DFT results

| Formula | Symmetry | System | Functional | Result |
|---|---|---|---|---|
| monoclinic BiBa2As5 | Cm, monoclinic | - | DFT-PBEsol | volume 28.0 Å³ per atom |
| orthorhombic NbTe5 | Cmcm, orthorhombic | freestanding sheet, 1L nanosheet | rVV10 | theoretical Eg 0.00 eV |